Zr2SeS3 in Imm2 was studied in r²SCAN+rVV10, where its shear modulus equals 30 GPa and its elastic modulus (E) equals 73 GPa.
SrGaPO in No. 160 was studied in r²SCAN+rVV10, where its shear modulus equals 39 GPa and its elastic modulus (E) equals 99 GPa.
Within r²SCAN+U, Bi4V2W2O17 in No. 1 is found to have a shear modulus of 29 GPa and an elastic modulus (E) of 67 GPa.
Cs3K3Ba4Ta2O12 in No. 22 was studied in r²SCAN+rVV10, where its shear modulus equals 16 GPa and its elastic modulus (E) equals 41 GPa.
Within r²SCAN+rVV10, Na4Mg2Sn6B9N9Se16 in No. 187 is found to have a shear modulus of 27 GPa and an elastic modulus (E) of 68 GPa.
Within r²SCAN+rVV10, MgInF3 in No. 221 is found to have a shear modulus of 41 GPa and an elastic modulus (E) of 104 GPa.
Pd2Cu8AgAu13 in No. 65 was studied in r²SCAN, where its shear modulus equals 36 GPa and its elastic modulus (E) equals 100 GPa.
K2MgSnSe2S2 in No. 113 was studied in PBEsol, where its shear modulus equals 14 GPa and its elastic modulus (E) equals 35 GPa.